A Mn atom (in CHMnO2; bonded to O, and to 3 O of the surface) of the adsorbed product of the step O-Mn(EtCp)* + HCOOH → O-Mn(O2CH)* + EtCpH (earlier: Mn(EtCp)2 binds at O-H and loses EtCp as EtCpH) on low-cristobalite SiO$_2$ (101) facet terminated by single silanols at 4.9/nm² (θ = 0.61 nm⁻²) was studied in PBEsol ΔSCF on r2SCAN+rVV10 geometries (remark: not checked against measurements; the product may have lower forms; less sure, as electrons probably drifted into a level that the hole pulls down; about the mean of a spin-split line; less sure for a transition metal in a compound), where its core-level Mn 2p3/2 binding-energy shift (relative to Mn bonded to 8 C in gaseous Mn(MeCp)(CO)3) equals 0.86 eV.